Simulation summary

According to r2SCAN meta-GGA, SrAg2CuF6 (P21/c) has a total magnetic moment per atom of 0.10 μ_B/atom.
At the r2SCAN meta-GGA level, Zr6Ru7Al16 (Fm-3m) shows a total magnetic moment per atom of 0.00 μ_B/atom.
At the r2SCAN meta-GGA level, Nb12O29 (C2/m) shows a total magnetic moment per atom of 0.03 μ_B/atom.
According to r2SCAN meta-GGA, Na2LaPaS4 (P2/m) has a total magnetic moment per atom of 0.00 μ_B/atom.
At the r2SCAN meta-GGA level, Fe4GaAl5 (Pmmm) shows a total magnetic moment per atom of 0.00 μ_B/atom.
According to r2SCAN meta-GGA, La3Gd5O12 (I2_12_12_1) has a total magnetic moment per atom of 0.35 μ_B/atom.
At the r²SCAN+U level, Mn3OF5 (C2/m) shows a total magnetic moment per atom of 1.56 μ_B/atom.
According to r2SCAN meta-GGA, Gd2Cu(SeO3)4 (P2_1/c) has a total magnetic moment per atom of 0.68 μ_B/atom.